near-interface Sn_Ga in an a-Al2O3/a-InGa3Zn2O8 stack, d_int = 0.7 Å (in a-InGa3Zn2O8, from interface #1) | TASK (remark: one site in one model; a metastable level in HSE06; the glass itself may hold the carrier; the same calculation in HSE06 missed its lab check) | transition level above valence band of amorphous InGa3Zn2O8 (+1/0): 2.57 eV
an O vacancy near the interface of amorphous HfO2 on amorphous InGa3Zn2O8, 0.7 Å into the amorphous InGa3Zn2O8 from interface 2, at a site bonded to 1 Ga + 1 Hf + 1 Zn | HSE06 hybrid DFT (remark: one site in one model; one charge is only metastable; the glass itself may hold the carrier; not converged with the cell's size; a lower structure may be missing; this method missed its lab check) | transition level above valence band of amorphous InGa3Zn2O8 (+2/0): 3.26 eV | transition level below conduction band of amorphous InGa3Zn2O8 (+2/0): -0.40 eV | transition level above valence band of amorphous HfO2 (+2/0): 3.17 eV | transition level below conduction band of amorphous HfO2 (+2/0): 2.38 eV